Formula  Space group  Case  Functional  Remark  Result
LaSb  Fm-3m  on the lattice of ErSb  DFT (PBE)  -  density of electronic states g(E) within roughly 0.2 eV on either side of the Fermi level 0.174 states/eV per atom; average Fermi velocity 5.060 10⁵ m/s
rhombohedral C1 Hf1 N1 Zr1  R3m, #160  -  LAK  -  density of electronic states g(E) within roughly 0.2 eV on either side of the Fermi level 0.216 states/eV per atom; average Fermi velocity 9.231 10⁵ m/s
orthorhombic Nb1 O4 Ru1  Cmmm, #65  +2.4% [100] uniaxial strain  DFT (PBE)  -  density of electronic states g(E) within roughly 0.2 eV on either side of the Fermi level 0.814 states/eV per atom
YNi2B2C  I4/mmm  -2% biaxial strain in the (001) plane  DFT (PBEsol)  -  density of electronic states g(E) within roughly 0.2 eV on either side of the Fermi level 0.497 states/eV per atom
tetragonal Co1 Ni1 Si6 Ti1  I4mm, #107  +4.5% [100] uniaxial strain  TPSS  doubtful: the k-mesh, or the interpolation on it, may be too coarse  density of electronic states g(E) within roughly 0.2 eV on either side of the Fermi level 0.352 states/eV per atom
hcp Cu  -  -  DFT (PBE)  -  density of electronic states g(E) within roughly 0.2 eV on either side of the Fermi level 0.335 states/eV per atom; average Fermi velocity 9.838 10⁵ m/s
Cu2PbPAs  P4mm  at 8 GPa  rSCAN  -  density of electronic states g(E) within roughly 0.2 eV on either side of the Fermi level 0.321 states/eV per atom
cubic LaCoO3  Pm-3m  -  DFT (PBEsol)  -  density of electronic states g(E) within roughly 0.2 eV on either side of the Fermi level 0.830 states/eV per atom; spin polarization near the Fermi level -80.17 %
BaN2  C2/c  -  PBE+D4  -  density of electronic states g(E) within roughly 0.2 eV on either side of the Fermi level 0.501 states/eV per atom
monoclinic ordered WSi₀.₅Ge₀.₅  C2/m, #12  -  WC  -  density of electronic states g(E) within roughly 0.2 eV on either side of the Fermi level 0.676 states/eV per atom; average Fermi velocity 6.524 10⁵ m/s
orthorhombic Ge6 Nb1 Ti2  C222, #21  (010) in-plane biaxial strain of -3%  TPSS  -  density of electronic states g(E) within roughly 0.2 eV on either side of the Fermi level 0.329 states/eV per atom; strain energy Es 33.65 meV atom⁻¹; direction-averaged in-plane stress σip (positive for tension) -11.83 GPa
rhombohedral C2 Ta1 Ti1  R3̄m, #166  -  WC  -  density of electronic states g(E) within roughly 0.2 eV on either side of the Fermi level 0.293 states/eV per atom
trigonal ordered Sn₁.₅Ge₀.₅C  P3m1, #156  -  RPBE  -  density of electronic states g(E) within roughly 0.2 eV on either side of the Fermi level 0.219 states/eV per atom
tetragonal Al1 Co1 Cu2  P4mm, #99  in the CoNiCu₂ lattice  DFT (PBE)  -  density of electronic states g(E) within roughly 0.2 eV on either side of the Fermi level 0.737 states/eV per atom; spin polarization near the Fermi level -45.20 %; max. atomic spin moment ms 0.561 Bohr magnetons
hexagonal Ga1 Ni6 Sn1  P6̄m2, #187  (0001) plane strained biaxially by +3.6%, remaining dimensions unchanged  DFT (PBE)  doubtful  density of electronic states g(E) within roughly 0.2 eV on either side of the Fermi level 0.857 states/eV per atom
monoclinic Pd1 Pt1 Si4 Ti2  Pm, #6  -1% [010] uniaxial strain  DFT (PBE)  -  density of electronic states g(E) within roughly 0.2 eV on either side of the Fermi level 0.438 states/eV per atom; strain energy Es 0.328 meV atom⁻¹; σ (uniaxial, tension positive) -0.699 GPa
Li2SmNd  Fm-3m  -  r2SCAN meta-GGA  -  density of electronic states g(E) within roughly 0.2 eV on either side of the Fermi level 3.872 states/eV per atom; average Fermi velocity 0.859 10⁵ m/s; spin polarization near the Fermi level 81.53 %; max. atomic spin moment ms 5.966 Bohr magnetons
hexagonal C1 Ge1 Nb2  P6₃/mmc, #194  in the Nb₂CSn lattice  DFT (PBEsol)  -  density of electronic states g(E) within roughly 0.2 eV on either side of the Fermi level 0.466 states/eV per atom
orthorhombic Cu4 In3 Sn1  Pmm2, #25  +2% [100] uniaxial strain  DFT (PBEsol)  -  density of electronic states g(E) within roughly 0.2 eV on either side of the Fermi level 0.348 states/eV per atom; strain energy Es 1.241 meV atom⁻¹; σ (uniaxial, tension positive) 1.087 GPa
rhombohedral Ni₃Se₂  R32, #155  (0001) in-plane biaxial strain of -1%  DFT (PBEsol)  -  density of electronic states g(E) within roughly 0.2 eV on either side of the Fermi level 0.398 states/eV per atom; strain energy Es 2.719 meV atom⁻¹; direction-averaged in-plane stress σip (positive for tension) -2.894 GPa
tetragonal Lu1 Pr1 Sn6  P4/mmm, #123  (001) plane strained biaxially by +1.6%, remaining dimensions unchanged  r2SCAN meta-GGA  -  density of electronic states g(E) within roughly 0.2 eV on either side of the Fermi level 0.728 states/eV per atom; spin polarization near the Fermi level 36.91 %; max. atomic spin moment ms 2.203 Bohr magnetons
tetragonal Al2 Rh1 Ru1  P4/mmm, #123  -  r2SCAN meta-GGA  -  density of electronic states g(E) within roughly 0.2 eV on either side of the Fermi level 0.344 states/eV per atom; average Fermi velocity 6.496 10⁵ m/s
tetragonal Cu1 Ga1 S2  P4/mmm, #123  in the CuGaSe₂ lattice  PBE+D3(BJ)  -  density of electronic states g(E) within roughly 0.2 eV on either side of the Fermi level 0.465 states/eV per atom; average Fermi velocity 6.203 10⁵ m/s
CoNiAl2  Cmcm  +1% biaxial strain in the (001) plane  DFT (PBE)  -  density of electronic states g(E) within roughly 0.2 eV on either side of the Fermi level 0.667 states/eV per atom; spin polarization near the Fermi level -14.25 %; max. atomic spin moment ms 0.371 Bohr magnetons; strain energy Es 2.290 meV atom⁻¹; direction-averaged in-plane stress σip (positive for tension) 3.176 GPa